According to r2SCAN, the zirconium boride ZrB₂ in P6/mmm, no. 191 (AlB₂ structure, sheared on the (112̄2) plane in the [112̄3̄] direction, all other stresses zero) has a shear modulus (at small strain) of 188 GPa. At the r2SCAN ΔSCF on r2SCAN+rVV10 geometries level, a Hf atom (in C6H18HfN3; bonded to 3 N, and to 2 O of the surface) of the adsorbed product of the step O-H* + HfCp(NMe2)3 → O-Hf(NMe2)3* + CpH on α-cristobalite SiO₂(101) surface with 4.9 single silanol groups per nm² (adsorbate coverage of 0.61 per nm²) (remark: its lab check passed, but had no case like this; its calibration, in a metal, may not carry over; the product may have lower forms; less sure for a transition metal in a compound) shows a core-level Hf 4f7/2 binding energy (from the vacuum level of the adsorbate-free surface, calibrated to one measured line) of 21.03 eV.